Computed values

r2SCAN run on ordered AuGa0.5Al1.5 in #224 finished: volume per atom = 18.2 Å³ per atom
r2SCAN run on K2Si2O5 in #72 finished: total magnetic moment per atom = 0.00 μB/atom
r2SCAN+rVV10 run on GdCd7Zn8AsTe7Se8 in Cm finished: calculated Eg = 1.31 eV
r2SCAN+rVV10 run on Hg2In8SnSe3S13 in #160 finished: bulk modulus K = 64 GPa
r2SCAN run on β-PdBi2, (001) surface plane finished: surface energy = 0.20 J m⁻²
r2SCAN run on Mg26ZnS27 in #216 finished: vertical energy gap from the conduction band edge to the next band up = 1.01 eV, minimum VB1–VB2 splitting over states near the VBM = 0.00 eV, smallest principal effective mass of holes = 2.14 mₑ, maximum eigenvalue of the hole effective-mass tensor = 2.14 mₑ, magnitude of the exchange splitting of the valence band edge = 0.00 eV, splitting between the top two valence bands at the VBM = 0.00 eV
r2SCAN run on FeB in #166, (10-11) surface plane, slab: large finished: r²SCAN adsorption energy of H = -0.48 eV
r2SCAN run on PrGa2Al2 in I4/mmm finished: D_calc = 5.60 g/cm³, ΔE vs. competing phases = 1 meV/atom, total DOS at the Fermi energy = 0.41 per eV per atom
r2SCAN run on Ta3InC2S2 in #194, (0001) surface plane (remark: perhaps lowered by a distortion) finished: surface energy = 0.33 J m⁻²
r2SCAN run on LaP in #194, (10-12) surface plane finished: surface energy = 0.90 J m⁻²
r2SCAN run on MgMo2O7 in #14, (001) surface plane finished: ionisation energy = 7.64 eV
r2SCAN run on Nb3MnSb2 in #11 (remark: the magnetic order is undecided) finished: total magnetic moment per atom = 0.00 μB/atom